With PBE, we obtain for RbFeMo2O8 in P-3m1 a highest phonon at Γ with LO-TO splitting of 933 cm⁻¹. With r2SCAN+rVV10, we obtain for rock-salt lithium chloride in Fm-3m, #225 a highest phonon at Γ with LO-TO splitting of 409 cm⁻¹ and a LO phonon at Γ of 409 cm⁻¹. Measurements on it find a zone-centre LO phonon of 398 cm⁻¹ (NaCl type, infrared reflectivity oscillator fit). Calculations on gallium(III) phosphide with PBEsol, harmonic, on the crystal relaxed again in that yield a highest phonon at Γ with LO-TO splitting of 389 cm⁻¹ and a TO phonon at Γ of 357 cm⁻¹. Measurements on it find a zone-centre LO phonon of 402 cm⁻¹ (zincblende, single crystal, 20 K, Raman scattering) and a zone-centre TO phonon of 367 cm⁻¹ (zincblende, Raman). With revPBE+D3, we obtain for type-a potassium copper trifluoride a highest phonon at Γ with LO-TO splitting of 468 cm⁻¹. With BLYP, we obtain for tausonite (strontium titanium oxide) a highest phonon at Γ with LO-TO splitting of 709 cm⁻¹. Calculations on B1 niobium(IV) carbide with r2SCANh (remark: the same as without the splitting, since it is a metal in r²SCANh) yield a highest phonon at Γ with LO-TO splitting of 522 cm⁻¹. With vdW-DF2, we obtain for monteponite (cadmium(II) oxide) (remark: the same as without the splitting, since it is a metal in vdW-DF2) a highest phonon at Γ with LO-TO splitting of 210 cm⁻¹. In experiments on it, the zone-centre LO phonon is 527 cm⁻¹ (cubic). With PBEsol, we obtain for rock-salt MnO in Fm-3m a highest phonon at Γ with LO-TO splitting of 428 cm⁻¹ and a LO phonon at Γ of 428 cm⁻¹. Experiment gives it a zone-centre LO phonon of 552 cm⁻¹ (rocksalt, 298 K, IR reflectance). With r2SCAN+D4, we obtain for orthorhombic Y-123 (remark: the same as without the splitting, since it is a metal in r²SCAN+D4) a highest phonon at Γ with LO-TO splitting of 584 cm⁻¹. With r2SCAN0, we obtain for 211 MAX phase Nb<sub>2</sub>AlC (remark: the same as without the splitting, since it is a metal in r²SCAN0) a highest phonon at Γ with LO-TO splitting of 661 cm⁻¹. Calculations on Cs2AgBiBr6 in Fm-3m with r2SCAN+D3 yield a highest phonon at Γ with LO-TO splitting of 180 cm⁻¹. With revPBE+D3, we obtain for magnetite (ferrosoferric oxide) in Fd-3m, #227 (remark: D3 may have made this false; the same as without the splitting, since it is a metal in revPBE+D3) a highest phonon at Γ with LO-TO splitting of 619 cm⁻¹. Calculations on rock-salt TiN in Fm-3m with revTPSS (remark: the same as without the splitting, since it is a metal in revTPSS) yield a highest phonon at Γ with LO-TO splitting of 545 cm⁻¹. With HSE06+D3, we obtain for CdCl2 in R-3m a highest phonon at Γ with LO-TO splitting of 239 cm⁻¹. With PBE+D3, we obtain for sylvanite (AgAuTe<sub>4</sub>) (remark: the same as without the splitting, since it is a metal in PBE+D3) a highest phonon at Γ with LO-TO splitting of 167 cm⁻¹. With MS2, we obtain for hcp zinc metal in P6<sub>3</sub>/mmc, #194 (remark: the same as without the splitting, since it has no polar mode) a highest phonon at Γ with LO-TO splitting of 145 cm⁻¹.